First-principles data

## cubic PrRu4P12 in Im-3, #204
rVV10 results
isotropic modulus of rigidity: 96.3 GPa
Young's modulus of a randomly oriented polycrystal: 238 GPa
orientation-averaged Poisson's ratio: 0.235
C$_{11}$: 274 GPa
C$_{12}$: 87.0 GPa
C$_{13}$: 87.0 GPa